First-principles data

Q: What does HSE06 give for vanadium (V, which isn't a vacancy) on Si's site next to a vacancy of C in 4H-SiC in P63mc (4H polytype, charge -2, spin 1/2, on the hexagonal site of C and the quasi-cubic site of Si, about Cs symmetry, nucleus: V with 3 C at 2.12 to 2.26 Å and 3 Si at 2.49 to 2.59 Å, part of the defect and with the most spin)?
A: The Voronoi atomic spin population ρ is 1.196 electrons, the PAW-sphere s spin population of the atom is 0.010 electrons, the site-projected net spin of p character (PAW sphere) is 0.010 electrons and the d-projected spin magnetization within the atom's PAW sphere is 1.115 electrons.

Q: What does r2SCAN on r2SCAN+rVV10 geometries give for a surface Zr atom (bonded to 6 O, and to Cl of the adsorbate; 1.3 Å below the adsorbate-free surface's top heavy atom) beside the adsorbed product of the step O-H* + AlMe2Cl → O-AlMeCl* + CH4 on surface-hydroxylated m-ZrO<sub>2</sub>(-111) (4.5 OH_br/nm²) (surface coverage 0.75 nm⁻²) (remark: the product may have lower forms)?
A: The initial-state Bader charge of Zr (no core hole) is 2.65 e and the q<sub>Bader</sub>(Zr) with the core hole (hole charge included) is 2.68 e.